First-principles data

Q: What does GGA-PBE give for an ultrathin sheet of SnTiS4?
A: The lattice constant a is 3.552 Å, the lattice constant b is 6.306 Å, the mean distance to the nearest neighbour is 2.485 Å, the height between the outermost atoms is 2.902 Å, the shortest distance from S to its first shell of neighbours is 2.454 Å and the longest distance from S to its first shell of neighbours is 2.627 Å.

Q: What does SevenNet-0 (machine-learned potential) give for Cr2VTiC2 (P4mm)?
A: The formation energy is -0.52 eV/atom.

Task: estimate the rev-vdW-DF2 result for SnGe4STe4 (R3m) ((11-20) biaxial strain, ε = -1.5%).
Answer: lattice constant a 4.152 Å, lattice constant c 52.58 Å, density 5.972 g/cm³, mean distance to the nearest neighbour 2.813 Å, shortest distance from S to its first shell of neighbours 2.729 Å and longest distance from S to its first shell of neighbours 3.022 Å

Q: What does PBE+U give for RhEuLi (Pnma)?
A: The largest spin moment on one atom is 6.730 μB.

Task: estimate the PBE+U result for V3MnLi2O8 (R3m).
Answer: calculated band gap 0.68 eV

Task: estimate the SCAN result for SnInAg (Imm2) (remark: doubtful: it includes the strain energy of another functional's geometry).
Answer: formation energy 0.11 eV/atom

Q: What does GGA-PBEsol give for CsBSe3 (P21/c) (-2% uniaxial strain along [010])?
A: The energy relative to the unstrained cell is 0.722 meV/atom and the uniaxial stress, positive in tension is -0.405 GPa.

Q: What does GGA-PBEsol give for AlMn2P3 (P-6m2) (at 9 GPa)?
A: The density of states within about 0.2 eV of the Fermi level is 0.748 states/eV per atom.

Task: estimate the GGA-PBE result for BiHgO2 (P63/mmc) (at 6 GPa).
Answer: volume 18.7 Å³/atom

Q: What does GLLB-SC give for HfLi8O6 (R-3) (biaxially strained by +2% in the (0001) plane, cell otherwise fixed)?
A: The calculated smallest direct gap is 8.680 eV.

Task: estimate the PET-OMat-S (machine-learned potential) result for Al2V3N (P4132).
Answer: longitudinal speed of sound in a polycrystal 8.220 km/s, transverse speed of sound in a polycrystal 4.792 km/s and elastic Debye temperature 688.7 K

Q: What does GGA-PBEsol give for Pt2SeTe3 (C2/m)?
A: The formation energy is -0.40 eV/atom.